Calculated properties

| compound | space group | case | method | remark | surface energy [J/m²] |
|---|---|---|---|---|---|
| MgAu8Al2 | C2/m | (110) surface, 7.7 Å film | DFT (PBEsol) | - | 1.23 |
| (100)-oriented Be₂SnSiP₄ surface | I-4 | slab thickness = 13.1 Å | DFT (r2SCAN) | - | 1.23 |
| (101)-oriented Rb₂PdI₆ surface | I4/m | slab thickness = 12.7 Å | DFT (PBEsol) | - | 0.08 |
| HfTiN | C2/m | (001) surface, 19.4 Å film | hybrid DFT (HSE06) | doubtful: it includes the strain energy of another functional's geometry | 1.91 |
| Fe6Co | R-3 | (11-20) surface, 10.5 Å film | DFT (PBEsol) | - | 3.14 |
| (001)-oriented Au₄Cu₄Sn surface | I4/m | slab thickness = 6.5 Å | DFT (r2SCAN) | doubtful: it includes the strain energy of another functional's geometry | 0.96 |
| (110)-oriented Ag₂CdSiS₂Se₂ surface | Fmm2 | slab thickness = 14.1 Å | DFT (r2SCAN) | - | 0.62 |
| (100)-oriented ZrTiN surface | Pmn2₁ | slab thickness = 7.9 Å | DFT (PBEsol) | - | 2.53 |
| Mg2SeTe | R-3m | (11-20) surface, 8.0 Å film | MACE-MPA-0 (machine-learned potential) | - | 0.37 |
| (110)-oriented NbRhSb surface | F-43m | slab thickness = 4.3 Å | DFT (r2SCAN) | - | 1.29 |
| (001)-oriented InGa₂AlS₆ surface | C2/c | slab thickness = 9.3 Å | DFT (r2SCAN) | - | 0.50 |
| (110)-oriented Mg₃Zn₂Sn surface | P4/mmm | slab thickness = 4.7 Å | r2SCAN+SOC | doubtful: it includes the strain energy of another functional's geometry | 0.62 |
| (11-20)-oriented Ru₂Co surface | P-6m2 | slab thickness = 6.6 Å | DFT (PBEsol) | - | 3.44 |
| (001)-oriented Y₅GeTe₄ surface | I4/m | slab thickness = 12.0 Å | hybrid DFT (HSE06) | doubtful: it includes the strain energy of another functional's geometry | 0.46 |
| MgSn2Sb2 | Cmc21 | (010) surface, 8.6 Å film | r2SCAN+SOC | doubtful: it includes the strain energy of another functional's geometry | 0.23 |
| (10-10)-oriented W₂Co₃Ni₃ surface | R32 | slab thickness = 7.7 Å | DFT (r2SCAN) | doubtful | 2.59 |
| Pb3Sn2S3Se2 | I4mm | (110) surface, 5.9 Å film | DFT (PBEsol) | - | 0.16 |
| (010)-oriented ordered In₀.₅Al₀.₅N surface | Pna2₁ | slab thickness = 10.0 Å | hybrid DFT (HSE06) | - | 1.91 |
| (001)-oriented TiNiAl₂ surface | Cmcm | slab thickness = 15.6 Å | DFT (LDA) | doubtful: it includes the strain energy of another functional's geometry | 2.46 |
| Rb2CuTaSe4 | Fddd | (010) surface, 17.3 Å film | PET-OMat-S+D3(BJ) (machine-learned potential) | - | 0.37 |
| (100)-oriented AgCd₂GaS₄ surface | I-42m | slab thickness = 8.6 Å | hybrid DFT (HSE06) | - | 0.63 |
| (11-20)-oriented MgTi₂C surface | R3m | slab thickness = 6.1 Å | hybrid DFT (HSE06) | doubtful: it includes the strain energy of another functional's geometry | 2.16 |
| (110)-oriented Sr₂Sn₂Bi surface | Cmmm | slab thickness = 8.7 Å | HISS | doubtful: it includes the strain energy of another functional's geometry | 0.58 |
| (110)-oriented Gd₃CuO₆ surface | P-1 | slab thickness = 8.8 Å | SevenNet-0+D3(BJ) (machine-learned potential) | doubtful: the cells may differ in a second way, such as a distortion that only some of them made, so their differences needn't come from the stated change | 1.08 |